Task: estimate the r2SCAN+U+rVV10 result for Mn3AlI7 (R-3, rhombohedral).
Answer: largest atomic moment 4.62 μB, magnetisation 0.00 T and lead of parallel spins over the best other order -1 meV per magnetic atom

Q: What does DFT-r2SCAN give for Zr3Sn (Cmcm, orthorhombic)?
A: The magnetic moment is 0.00 μB per atom.